Simulation summary

Crystal & Space group & Functional & Result \\
\hline
In2GaTe2Se & P3m1 & DFT (PBEsol) & ΔH$_f$ -0.3 eV atom⁻¹ \\
CsKBr$_2$ & P4/mmm, no. 123 & GW (G0W0 from PBE) & calculated bandgap energy 6.1 eV \\